r2SCAN+rVV10 gives tetragonal LaTh2H6 (space group I4/mmm) a formation energy from the elements of -0.65 eV per atom.